underdense amorphous InGaZnO4 of density 5.53 g/cm³, O atom (bonded to 3 In; to 4 In without the defect; 2.38 Å from the defect) at an O vacancy (charge 0; the missing O was bonded to 3 In and 1 Ga; nearest metals In at 1.7 Å, Ga at 1.8 Å, In at 2.4 Å, In at 2.6 Å and Zn at 3.3 Å) | r2SCAN (remark: not checked against measurements; a learned potential made the glass; with the core hole its sign may differ) | initial-state ΔBE(O 1s) vs. the O mean in the defect-free film: -0.06 eV | change in the atom's initial-state O 1s binding energy on introducing the defect: 0.10 eV
amorphous In-Ga-Zn-O (In:Ga:Zn = 1:3:6), O atom (bonded to 1 Ga and 2 Zn; 2.92 Å from the defect) at an O vacancy holding one H (charge +1; as H on metal; the missing O was bonded to 1 Ga and 3 Zn; nearest metals Zn at 1.8 Å, Zn at 1.9 Å, Zn at 2.3 Å, Ga at 2.8 Å and Zn at 3.3 Å) | r2SCAN (remark: not checked against measurements; a learned potential made the glass; without the cell's charged background, about 0.2 eV higher per unit of positive charge; with the core hole its sign may differ) | initial-state ΔBE(O 1s) vs. the O mean in the defect-free film: 0.07 eV | change in the atom's initial-state O 1s binding energy on introducing the defect: 0.26 eV
amorphous ternary oxide containing indium and zinc in a mole ratio of 1 to 1, O atom (bonded to 3 In and 1 Zn; 2.88 Å from the defect) at interstitial H (charge -1; as H on metal; nearest metals In at 1.8 Å, Zn at 2.3 Å, Zn at 2.6 Å, Zn at 2.7 Å and In at 3.2 Å) | r2SCAN (remark: not checked against measurements; a learned potential made the glass; usually not the lowest form at this charge; without the cell's charged background, about 0.2 eV higher per unit of positive charge; with the core hole its sign may differ) | initial-state ΔBE(O 1s) vs. the O mean in the defect-free film: -0.20 eV | change in the atom's initial-state O 1s binding energy on introducing the defect: -0.06 eV
amorphous ternary oxide containing indium and gallium in a mole ratio of 1 to 2, O atom (bonded to 3 Ga; 3.93 Å from the defect) at an O vacancy holding two H (charge +2; as one H on metal and a hydroxyl; the missing O was bonded to 4 Ga; nearest metals Ga at 1.8 Å, Ga at 2.0 Å, Ga at 2.2 Å, Ga at 2.2 Å and Ga at 3.3 Å) | r2SCAN (remark: not checked against measurements; a learned potential made the glass; without the cell's charged background, about 0.2 eV higher per unit of positive charge; with the core hole its sign may differ) | initial-state ΔBE(O 1s) vs. the O mean in the defect-free film: -0.01 eV | change in the atom's initial-state O 1s binding energy on introducing the defect: 0.02 eV
amorphous In-Ga-Zn-O (In:Ga:Zn = 1:3:2), O atom (bonded to 1 In, 1 Ga and 2 Zn; 3.19 Å from the defect) at interstitial H (charge +1; as a hydroxyl; nearest metals Zn at 2.4 Å, In at 2.5 Å, In at 2.8 Å, Ga at 2.9 Å and Zn at 2.9 Å) | r2SCAN (remark: not checked against measurements; a learned potential made the glass; without the cell's charged background, about 0.2 eV higher per unit of positive charge; with the core hole its sign may differ) | initial-state ΔBE(O 1s) vs. the O mean in the defect-free film: 0.12 eV | change in the atom's initial-state O 1s binding energy on introducing the defect: 0.04 eV
amorphous In-Ga oxide (In:Ga = 3:1), O atom (neighbours Ga at 1.84 Å (which has 4 O), In at 2.09 Å (6 O), In at 2.13 Å (5 O); 2.52 Å from the defect) at an O vacancy holding one H (charge +1; as H on metal; the missing O was bonded to 1 In and 2 Ga; nearest metals Ga at 1.7 Å, In at 2.2 Å, Ga at 2.4 Å, Ga at 2.7 Å and Ga at 3.5 Å) | r2SCAN (remark: not checked against measurements; a learned potential made the glass; without the cell's charged background, about 0.2 eV higher per unit of positive charge; with the core hole its sign may differ) | initial-state ΔBE(O 1s) vs. the O mean in the defect-free film: -0.64 eV | change in the atom's initial-state O 1s binding energy on introducing the defect: 0.36 eV
amorphous In-Zn oxide (In:Zn = 1:2), O atom (bonded to 3 In and 1 Zn; 3.33 Å from the defect) at an O vacancy (charge +2; the missing O was bonded to 4 In; nearest metals In at 2.4 Å, In at 2.4 Å, In at 2.5 Å, In at 2.7 Å and Zn at 3.0 Å) | r2SCAN (remark: not checked against measurements; a learned potential made the glass; the structure isn't a minimum in HSE06; without the cell's charged background, about 0.2 eV higher per unit of positive charge; with the core hole its sign may differ) | initial-state ΔBE(O 1s) vs. the O mean in the defect-free film: -0.04 eV | change in the atom's initial-state O 1s binding energy on introducing the defect: 0.02 eV
amorphous In-Ga oxide (In:Ga = 1:1), O atom (bonded to 3 In and 1 Ga; 3.44 Å from the defect) at interstitial H (charge -1; as a hydroxyl; nearest metals In at 2.4 Å, In at 2.5 Å, Ga at 2.8 Å, In at 2.9 Å and In at 3.0 Å) | r2SCAN (remark: not checked against measurements; a learned potential made the glass; it may ionize in a larger cell; metals trap two of the electrons, and in HSE06 such forms are almost never as stable as charge +1; includes a lasting rearrangement of the glass; without the cell's charged background, about 0.2 eV higher per unit of positive charge; with the core hole its sign may differ) | initial-state ΔBE(O 1s) vs. the O mean in the defect-free film: -0.57 eV | change in the atom's initial-state O 1s binding energy on introducing the defect: -0.16 eV
amorphous In-Ga-Zn-O (In:Ga:Zn = 2:3:1), O atom (bonded to 1 In, 1 Ga and 1 Zn; 2.59 Å from the defect) at interstitial H (charge -1; as H on metal; nearest metals Ga at 1.8 Å, In at 2.0 Å, Ga at 2.8 Å, Ga at 3.0 Å and Ga at 3.2 Å) | r2SCAN (remark: not checked against measurements; a learned potential made the glass; usually not the lowest form at this charge; without the cell's charged background, about 0.2 eV higher per unit of positive charge; with the core hole its sign may differ) | initial-state ΔBE(O 1s) vs. the O mean in the defect-free film: -0.27 eV | change in the atom's initial-state O 1s binding energy on introducing the defect: -0.41 eV
amorphous In-Ga-Zn-O (In:Ga:Zn = 1:1:2), O atom (bonded to 1 In, 1 Ga and 2 Zn; to 1 Ga and 3 Zn without the defect; 3.12 Å from the defect) at an O vacancy holding one H (charge -1; as H on metal; the missing O was bonded to 2 In and 2 Zn; nearest metals Zn at 1.6 Å, In at 1.9 Å, Zn at 2.3 Å, In at 2.8 Å and Zn at 3.5 Å) | r2SCAN (remark: not checked against measurements; a learned potential made the glass; metals trap two of the electrons, and in HSE06 such forms are almost never as stable as charge +1; without the cell's charged background, about 0.2 eV higher per unit of positive charge; with the core hole its sign may differ) | initial-state ΔBE(O 1s) vs. the O mean in the defect-free film: 0.41 eV | change in the atom's initial-state O 1s binding energy on introducing the defect: 0.50 eV
amorphous In-Ga-Zn-O (In:Ga:Zn = 4:2:3), O atom (bonded to 3 In; 3.18 Å from the defect) at an O vacancy (charge 0; the missing O was bonded to 3 In and 1 Zn; nearest metals Zn at 1.8 Å, In at 2.1 Å, In at 2.6 Å, In at 2.7 Å and Ga at 3.1 Å) | r2SCAN (remark: not checked against measurements; a learned potential made the glass; with the core hole its sign may differ) | initial-state ΔBE(O 1s) vs. the O mean in the defect-free film: -0.08 eV | change in the atom's initial-state O 1s binding energy on introducing the defect: 0.18 eV
amorphous In-Ga-Zn-O (In:Ga:Zn = 1:2:1), O atom (neighbours Ga at 1.84 Å (which has 4 O), Ga at 1.85 Å (4 O), Zn at 1.99 Å (4 O)), quenched structure 1, no defects | r2SCAN (remark: not checked against measurements; a learned potential made the glass) | initial-state ΔBE(O 1s) vs. the O mean in the defect-free film: 0.10 eV